Calculated properties

## In2GeSTe2 in I4mm, No. 107
SG4 results
DOS within ~0.2 eV of EF: 0.482 states/eV per atom

## BaIrIn2(001) surface in Cmcm, No. 63, 4.0 Å film
BEEF-vdW results
DOS within ~0.2 eV of EF: 1.037 states/eV per atom

## NiAuIn2 in P-3m1, No. 164
AM05 results
DOS within ~0.2 eV of EF: 0.427 states/eV per atom
Fermi velocity averaged over the Fermi surface: 8.391 10⁵ m/s

## Pt2Ni5 in I4/mmm
GGA-PBEsol results
DOS within ~0.2 eV of EF: 1.635 states/eV per atom
spin polarisation in the vicinity of the Fermi level: -65.06 %
G_VRH: 91.75 GPa
aggregate Young's modulus Y (VRH): 244.1 GPa
elastic stiffness constant C11: 381.0 GPa
elastic stiffness constant C12: 162.2 GPa

## Sc5In2Al(100) surface in I4/mmm, No. 139, 11.1 Å film
r²SCAN+D3(BJ)-ATM results
DOS within ~0.2 eV of EF: 1.258 states/eV per atom

## Mg2Eu, slab cut parallel to the (10-10) plane, about 11 Å thick
r2SCAN meta-GGA results
DOS within ~0.2 eV of EF: 0.879 states/eV per atom
spin polarisation in the vicinity of the Fermi level: 28.33 %
highest spin magnetic moment among all atomic sites: 7.216 μB

## InSn in Pmmn, No. 59
HISS results
DOS within ~0.2 eV of EF: 0.396 states/eV per atom
Fermi velocity averaged over the Fermi surface: 12.58 10⁵ m/s

## Pt5B2 in C2/c, (001) surface, 11.4 Å film
HSE06 hybrid DFT results
DOS within ~0.2 eV of EF: 0.341 states/eV per atom